First-principles data

* ordered Sn₀.₁₂₅Ge₀.₈₇₅ (space group #215): DFT (LDA) cell volume per atom 23.2 A^3/atom
* K₄NiPdAs₄ (space group #12): PET-OMat-S (machine-learned potential) formation energy from the elements -0.44 eV/atom
* beta-BiI (space group C2/m), Pb substituting for Bi (5-fold site), 1 in 12: r²SCAN+D3(BJ) (remark: doubtful: the moment doesn't fit the electron count, so bands are partly filled on this k-mesh) net spin magnetic moment per cell 0.526 μB, highest spin moment of any atom 0.202 μB
* HfFeSe(110) surface (space group #216), 6.1 Å thick layer: DFT-PBE (remark: doubtful) DOS at EF 0.373 states/eV per atom
* TaNbCN (space group R3m): DFT-PBE formation energy from the elements -0.84 eV/atom
* HfCoNiSi2 (space group I-4m2), (100) surface, 7.4 Å film: DFT (LDA) D(E) averaged from about 0.2 eV below to about 0.2 eV above EF 0.760 states/eV per atom
* Pd2Te2SeS (space group Pm), Cl substituting for Se, 1 in 4: MACE-MPA-0 (machine-learned potential) substitution energy E_sub -0.26 eV
* α-molybdenum disilicide(110) surface, 6.8 Å thick layer: vdW-DF-C09 calculated band gap 0.00 eV